## Ca2V2O7 in P-1, at 600 K
r2SCAN results
κ_L: 1.7 W m⁻¹ K⁻¹
isotopically pure κ_ph: 1.7 W m⁻¹ K⁻¹
polycrystalline lattice thermal conductivity (100 nm grain size): 1.6 W m⁻¹ K⁻¹
lattice thermal diffusivity: 0.58 mm²/s
C_V per unit volume: 2.87 MJ/(m³ K)
anharmonic phonon line width in % of frequency (heat-capacity-weighted average): 7.2

## Sc2SiS in R-3m, No. 166, at 600 K
r2SCAN results
remark: metallic, and in good metals electrons carry most of the heat; the lattice part leaves out scattering by electrons, so may be too high
κ_L: 7.0 W m⁻¹ K⁻¹
isotopically pure κ_ph: 7.1 W m⁻¹ K⁻¹
polycrystalline lattice thermal conductivity (100 nm grain size): 6.1 W m⁻¹ K⁻¹
lattice thermal diffusivity: 3.4 mm²/s
C_V per unit volume: 2.10 MJ/(m³ K)
anharmonic phonon line width in % of frequency (heat-capacity-weighted average): 1.7

## MnInHfS3 in Cmcm, at 300 K
r2SCAN results
remark: metallic, and in good metals electrons carry most of the heat; the lattice part leaves out scattering by electrons, so may be too high
κ_L: 0.81 W m⁻¹ K⁻¹
isotopically pure κ_ph: 0.82 W m⁻¹ K⁻¹
polycrystalline lattice thermal conductivity (100 nm grain size): 0.71 W m⁻¹ K⁻¹
lattice thermal diffusivity: 0.44 mm²/s
C_V per unit volume: 1.84 MJ/(m³ K)
anharmonic phonon line width in % of frequency (heat-capacity-weighted average): 7.3

## BaNdGaO4 in P212121, at 300 K
r2SCAN results
phonon thermal conductivity along the a axis: 2.8 W m⁻¹ K⁻¹
lattice thermal conductivity along the b axis: 2.6 W m⁻¹ K⁻¹
c-axis phonon thermal conductivity k_ph: 2.8 W m⁻¹ K⁻¹

## PSe in C2/m, No. 12, at 300 K
r2SCAN+rVV10 results
phonon thermal conductivity along the a axis: 0.88 W m⁻¹ K⁻¹
lattice thermal conductivity along the b axis: 13 W m⁻¹ K⁻¹
c-axis phonon thermal conductivity k_ph: 1.1 W m⁻¹ K⁻¹

## AgZnAsS3 in Cc, No. 9, at 300 K
r2SCAN results
κ_L: 0.68 W m⁻¹ K⁻¹
isotopically pure κ_ph: 0.69 W m⁻¹ K⁻¹
polycrystalline lattice thermal conductivity (100 nm grain size): 0.52 W m⁻¹ K⁻¹
lattice thermal diffusivity: 0.38 mm²/s
C_V per unit volume: 1.82 MJ/(m³ K)
anharmonic phonon line width in % of frequency (heat-capacity-weighted average): 5.9

## BaB4Se7 in Pmn21, at 300 K
r2SCAN results
phonon thermal conductivity along the a axis: 2.6 W m⁻¹ K⁻¹
lattice thermal conductivity along the b axis: 3.7 W m⁻¹ K⁻¹
c-axis phonon thermal conductivity k_ph: 4.1 W m⁻¹ K⁻¹

## Ga4Cr2O9 in P-3c1, No. 165, at 600 K
r2SCAN+U results
phonon thermal conductivity along the a axis: 6.2 W m⁻¹ K⁻¹
lattice thermal conductivity along the b axis: 6.2 W m⁻¹ K⁻¹
c-axis phonon thermal conductivity k_ph: 6.8 W m⁻¹ K⁻¹

## Mg2AsN3 in Cmc21, No. 36, at 600 K
r2SCAN results
κ_L: 19 W m⁻¹ K⁻¹
isotopically pure κ_ph: 19 W m⁻¹ K⁻¹
polycrystalline lattice thermal conductivity (100 nm grain size): 12 W m⁻¹ K⁻¹
lattice thermal diffusivity: 6.1 mm²/s
C_V per unit volume: 3.10 MJ/(m³ K)
anharmonic phonon line width in % of frequency (heat-capacity-weighted average): 1.5

## monoclinic BiScO3, at 300 K
r2SCAN results
κ_L: 2.5 W m⁻¹ K⁻¹
isotopically pure κ_ph: 2.5 W m⁻¹ K⁻¹
polycrystalline lattice thermal conductivity (100 nm grain size): 2.0 W m⁻¹ K⁻¹
lattice thermal diffusivity: 1.0 mm²/s
C_V per unit volume: 2.45 MJ/(m³ K)
anharmonic phonon line width in % of frequency (heat-capacity-weighted average): 3.0

## BaVO2(AsO4) in P21/c, No. 14, at 600 K
r2SCAN results
κ_L: 1.1 W m⁻¹ K⁻¹
isotopically pure κ_ph: 1.1 W m⁻¹ K⁻¹
polycrystalline lattice thermal conductivity (100 nm grain size): 1.0 W m⁻¹ K⁻¹
lattice thermal diffusivity: 0.41 mm²/s
C_V per unit volume: 2.58 MJ/(m³ K)
anharmonic phonon line width in % of frequency (heat-capacity-weighted average): 6.4

## CuRuF6 in P-1, No. 2, at 300 K
r2SCAN results
κ_L: 5.5 W m⁻¹ K⁻¹
isotopically pure κ_ph: 5.5 W m⁻¹ K⁻¹
polycrystalline lattice thermal conductivity (100 nm grain size): 4.3 W m⁻¹ K⁻¹
lattice thermal diffusivity: 2.0 mm²/s
C_V per unit volume: 2.76 MJ/(m³ K)
anharmonic phonon line width in % of frequency (heat-capacity-weighted average): 2.8

## FeSc(AsO4)2 in I-4m2, at 600 K
r2SCAN+U results
κ_L: 2.2 W m⁻¹ K⁻¹
isotopically pure κ_ph: 2.2 W m⁻¹ K⁻¹
polycrystalline lattice thermal conductivity (100 nm grain size): 2.0 W m⁻¹ K⁻¹
lattice thermal diffusivity: 0.65 mm²/s
C_V per unit volume: 3.35 MJ/(m³ K)
anharmonic phonon line width in % of frequency (heat-capacity-weighted average): 7.6

## tetragonal Nd2MoO6 in I41/acd, No. 142, at 600 K
r2SCAN results
phonon thermal conductivity along the a axis: 2.2 W m⁻¹ K⁻¹
lattice thermal conductivity along the b axis: 2.2 W m⁻¹ K⁻¹
c-axis phonon thermal conductivity k_ph: 1.4 W m⁻¹ K⁻¹

## NiGa2O4 in Imma, No. 74, at 600 K
r2SCAN+U results
κ_L: 15 W m⁻¹ K⁻¹
isotopically pure κ_ph: 15 W m⁻¹ K⁻¹
polycrystalline lattice thermal conductivity (100 nm grain size): 8.1 W m⁻¹ K⁻¹
lattice thermal diffusivity: 4.0 mm²/s
C_V per unit volume: 3.79 MJ/(m³ K)
anharmonic phonon line width in % of frequency (heat-capacity-weighted average): 2.4

## GeAsSe in Pnna, No. 52, at 300 K
r2SCAN+rVV10 results
κ_L: 3.6 W m⁻¹ K⁻¹
isotopically pure κ_ph: 3.8 W m⁻¹ K⁻¹
polycrystalline lattice thermal conductivity (100 nm grain size): 2.2 W m⁻¹ K⁻¹
lattice thermal diffusivity: 2.4 mm²/s
C_V per unit volume: 1.51 MJ/(m³ K)
anharmonic phonon line width in % of frequency (heat-capacity-weighted average): 0.76